DFT results

| compound | case | theory | remark | share of the CBM partial charge density in layer 2 from the bottom [%] | share of the CBM partial charge density in layer 3 from the bottom [%] |
|---|---|---|---|---|---|
| 3-layer H-MoTe2 with AbA BaB AbA stacking | stacking listed bottom to top, anions in uppercase | HSE06 on r2SCAN+rVV10 geometries | not checked against measurements | 50 | 25 |
| MoS2 multilayer consisting of 3 layers in AbA-CaC-AcA registry | stacking listed bottom to top, anions in uppercase | HSE06 on r2SCAN+rVV10 geometries | not checked against measurements | 100 | 0.00 |
| 3-layer stack of WSi2N4 in AbBcBbA BcCaCcB CbBaBbC stacking | stacking listed bottom to top, anions in uppercase | r2SCAN+rVV10 | not checked against measurements | 92 | 8 |
| stack of α-In2Se3-type In2S3 (fourfold side down), α-In2Se3-type In2S3 (fourfold side down) and α-In2Se3-type In2S3 (fourfold side up) (bottom to top) in AbBcA BcCaB CbAaC stacking | stacking listed bottom to top, anions in uppercase | r2SCAN+rVV10 | not checked against measurements; rough, as the gap is nearly or fully closed | 5 | 1 |
| a 3-layer stack of GaS in AbbA BccB AbbA stacking | sites lettered from the bottom, anions in capitals | HSE06 on r2SCAN+rVV10 geometries | not checked against measurements | 64 | 18 |
| bilayer MoSe2 capped with a single layer of WSe2 in an AbA BaB AbA arrangement | atomic planes listed from the bottom, A/B/C for anions, layers strained to share one in-plane unit cell | HSE06 on r2SCAN+rVV10 geometries | not checked against measurements | 54 | 8 |
| a 3-layer stack of MoSi2N4 in AbBcBbA BcCaCcB AbBcBbA stacking | sites lettered from the bottom, anions in capitals | rev-vdW-DF2 with spin-orbit coupling | not checked against measurements | 100 | 0.00 |
| a 3-layer stack of InSe in AbbA CaaC AbbA stacking | sites lettered from the bottom, anions in capitals | r2SCAN+rVV10 | not checked against measurements | 39 | 31 |
| a 3-layer stack of WSe2 in AbA CaC AcA stacking | sites lettered from the bottom, anions in capitals | r2SCAN+rVV10 | not checked against measurements | 51 | 32 |